Calculated properties

hybrid DFT (HSE06) gives the Mg_{Al} defect in Al7 N8 Sc1 (Cm, no. 8) (site 2a at 0.51 0 0.01) (remark: further charges may be stable) a (0/-1) acceptor level above the valence band of 0.82 eV and a (0/-1) acceptor level below the conduction band of 4.55 eV.